Calculated properties

LaCuHf2N4 [Cmcm], yttrium at the lanthanum position, 1 out of 6 by vdW-DF-C09 (remark: doubtful: it includes the strain energy of another functional's geometry) => energy of substitution -0.06 eV
kesterite Cu2ZnGeS4 [I-4], silicon at the germanium position, 1 out of 4 by DFT (PBEsol) => energy of substitution -0.82 eV
MgZn5SeTe5 [P3m1], gold at the magnesium position, 1 out of 4 by DFT (PBEsol) => energy of substitution 2.94 eV
PtCu3Zn4 [Pmma], aluminum at the zinc position (site 2 of 2), 1 out of 16 by MS-PBEl (remark: doubtful: it includes the strain energy of another functional's geometry) => energy of substitution -0.62 eV
CaMg2Zn9 [C2/m], aluminum at the zinc position (site 2 of 3), 1 out of 27 by r2SCAN+SOC (remark: doubtful: it includes the strain energy of another functional's geometry) => energy of substitution 0.24 eV
ordered ZrIn0.5Al0.5 [I4/mmm], silicon at the aluminum position, 1 out of 8 by hybrid DFT (HSE06) => energy of substitution 0.13 eV
InPO4 [I41/amd], tin at the indium position, 1 out of 6 by r2SCAN+D3(BJ)-ATM (remark: doubtful: it includes the strain energy of another functional's geometry) => energy of substitution 2.14 eV
SrMg6Ga2 [P4/mmm], indium at the magnesium position (site 1 of 3), 1 out of 24 by r2SCAN+rVV10 => energy of substitution -0.51 eV